Ta3Si (Pm-3m) by RPA@r2SCAN → ΔHf -0.16 eV atom⁻¹ [measured: Ta3Si (P42/n): formation enthalpy = -36.9 kcal/mol, or -0.4 eV/atom (298 K)]
Pt2CuGa (Cmmm, orthorhombic) by optB86b-vdW → ΔHf -0.44 eV atom⁻¹
CaCl2 (Fm-3m, cubic) by LDA → ΔHf -2.63 eV atom⁻¹ [measured: CaCl2 (deformed rutile, Pnnm): formation enthalpy = -796 kJ/mol (298 K)]
MgBeZn2Se4 (R3m) by PBEsol → ΔHf -0.79 eV atom⁻¹